DFT results

In3NPAs [Cm], neutral In vacancy (next to 2 N), 36-atom cell / r2SCAN (remark: doubtful: the moment doesn't fit the electron count, so bands are partly filled on this k-mesh) / net spin moment of the cell 0.681 μB / largest spin moment on one atom 0.258 μB
AgCuAsO$_4$ [I-4], neutral antisite Ag on the Cu sublattice (AgCu), 28 atoms per supercell / r2SCAN (remark: doubtful) / net spin moment of the cell 2 μB
ScSbO4 [C2/c], neutral Sb vacancy, 24-atom cell / r2SCAN / net spin moment of the cell 5 μB / largest spin moment on one atom 1.222 μB
In$_2$Ga$_4$P$_5$As [P3m1], Cd substitutional on Ga (CdGa) (site 2 of 4), 1 of 16 replaced / optB88-vdW (remark: doubtful) / net spin moment of the cell 0.000 μB / largest spin moment on one atom 0.000 μB
Sc$_4$C$_3$ [I-43d], F substitutional on C (FC), 1 of 12 replaced / PBEsol (remark: doubtful: the moment doesn't fit the electron count, so bands are partly filled on this k-mesh) / net spin moment of the cell 1.243 μB / largest spin moment on one atom 0.082 μB
antiperovskite Fe$_3$ZnC, Au substitutional on Zn (AuZn), 1 of 8 replaced / r2SCAN+rVV10 (remark: doubtful) / net spin moment of the cell 56.44 μB
sodalite-type Mg$_4$P$_6$N$_{12}$S, Sb substitutional on Mg (SbMg), 1 of 8 replaced / LDA / net spin moment of the cell 1 μB / largest spin moment on one atom 0.865 μB
Te$_4$O$_9$ [R-3], Zr substitutional on Te (ZrTe) (6-fold site), 1 of 8 replaced / rVV10 (remark: doubtful: the moment doesn't fit the electron count, so bands are partly filled on this k-mesh) / net spin moment of the cell 1.714 μB / largest spin moment on one atom 0.117 μB
CaPS$_3$, neutral antisite S on the P sublattice (SP) in a sheet, 40 atoms per supercell / r2SCAN+D3(BJ)-ATM / net spin moment of the cell 1 μB / largest spin moment on one atom 0.159 μB
VPd$_4$Ni$_3$Ge$_4$ [P-4m2], Al substitutional on Ni ($\mathrm{Al_{Ni}}$) (site 3 of 3), 1 of 12 replaced / MGGAC (remark: doubtful) / net spin moment of the cell 9.649 μB
Sr3V2O8 [R-3m], Hf substituting for V, 1 in 4 / r2SCAN+rVV10 / net spin moment of the cell 1 μB / largest spin moment on one atom 0.248 μB
Ga$_6$NP$_5$ [P3m1], neutral Ga monovacancy (VGa) (site 3 of 6), 48 atoms per supercell / LDA (remark: doubtful: the moment doesn't fit the electron count, so bands are partly filled on this k-mesh) / net spin moment of the cell 0.859 μB / largest spin moment on one atom 0.377 μB
In$_6$P$_4$AsSb [P3m1], neutral In monovacancy (VIn) (site 1 of 6), 36 atoms per supercell / rev-vdW-DF2 (remark: doubtful: the moment doesn't fit the electron count, so bands are partly filled on this k-mesh) / net spin moment of the cell 1.667 μB / largest spin moment on one atom 0.184 μB
In$_7$PAs$_4$Sb$_2$ [R3m], neutral In monovacancy (VIn) (site 1 of 7), 42 atoms per supercell / PBEsol (remark: doubtful: it relaxed to a cell whose proportions differ from the given one's by over 8%) / net spin moment of the cell 0.735 μB / largest spin moment on one atom 0.119 μB
monoclinic indium germanate, Bi substitutional on Ge (BiGe), 1 of 6 replaced / r2SCAN / net spin moment of the cell 1 μB / largest spin moment on one atom 0.255 μB
InGa$_2$N$_2$As [P3m1], neutral antisite As on the In sublattice (AsIn) (site 1 of 2), 48 atoms per supercell / LDA (remark: doubtful) / net spin moment of the cell 0.001 μB
chromium selenide bromide (CrSeBr) [P3m1], neutral Cr monovacancy (VCr), 27 atoms per supercell / LDA (remark: doubtful) / net spin moment of the cell 21 μB / largest spin moment on one atom 3.344 μB
fergusonite yttrium tantalate [C2/c], Pd substitutional on Y (PdY), 1 of 4 replaced / PBEsol / net spin moment of the cell 1 μB / largest spin moment on one atom 0.568 μB
orthorhombic CaGe$_2$O$_5$, Ag substitutional on Ca (AgCa), 1 of 4 replaced / r2SCAN / net spin moment of the cell 1 μB / largest spin moment on one atom 0.453 μB
CaP$_4$ [P2$_1$/c], neutral P monovacancy (VP) (3-fold site), 30 atoms per supercell / PBEsol+D3(BJ) / net spin moment of the cell 0.998 μB / largest spin moment on one atom 0.198 μB
ordered In$_{0.25}$Ga$_{0.375}$Al$_{0.375}$N [R3m], C substitutional on N (CN) (site 1 of 8), 3.12% C doping / r2SCAN (remark: doubtful) / net spin moment of the cell 0.375 μB / largest spin moment on one atom 0.147 μB
SiC$_2$N$_4$ [Pn-3m], Au substitutional on Si (AuSi), 1 of 8 replaced / PBEsol / net spin moment of the cell 3 μB / largest spin moment on one atom 0.710 μB
chalcopyrite copper aluminum disulfide [I-42d], Fe substitutional on Cu (FeCu), 1 of 8 replaced / PBEsol / net spin moment of the cell 3 μB / largest spin moment on one atom 2.392 μB
calcium hafnate (CaHfO$_3$) [Imma], neutral Ca monovacancy (VCa), 30 atoms per supercell / vdW-DF / net spin moment of the cell 2 μB / largest spin moment on one atom 0.620 μB
Hf2S [P63/mmc], Co substituting for Hf, 1 in 16 / HSE12s / net spin moment of the cell 2.139 μB / largest spin moment on one atom 2.538 μB
Cs$_2$ZnP$_2$Se$_6$ [P-1], Al substitutional on Zn (AlZn), 1 of 4 replaced / r2SCAN / net spin moment of the cell 1 μB / largest spin moment on one atom 0.221 μB
CsMnF$_4$ [P4/n], neutral Mn monovacancy (VMn), 24 atoms per supercell / HISS / net spin moment of the cell 11 μB / largest spin moment on one atom 3.422 μB
monoclinic wolframite scandium niobate, Mn substitutional on Sc (MnSc), 1 of 4 replaced / r2SCAN+rVV10 / net spin moment of the cell 4 μB / largest spin moment on one atom 3.441 μB
ordered Mg$_{0.5}$Zn$_{0.5}$GaAlO$_4$ [Imm2], neutral antisite Mg on the Ga sublattice (MgGa), 28 atoms per supercell / TASK / net spin moment of the cell 0.997 μB / largest spin moment on one atom 0.147 μB
NbVCo$_2$Ge$_2$ [Pm], Fe substitutional on Co ($\mathrm{Fe_{Co}}$) (site 1 of 8), 1 of 16 replaced / PBEsol (remark: doubtful) / net spin moment of the cell 0.298 μB / largest spin moment on one atom 0.127 μB
Sr3Al2MoO9 [P-3m1], neutral Sr vacancy (site 2 of 2), 45-atom cell / optB86b-vdW / net spin moment of the cell 1.996 μB / largest spin moment on one atom 0.254 μB
Ba$_3$MgFe$_2$O$_9$ [P-3m1], Ru substitutional on Fe (RuFe), 1 of 6 replaced / AM05+U (remark: doubtful) / net spin moment of the cell 0.149 μB / largest spin moment on one atom 2.953 μB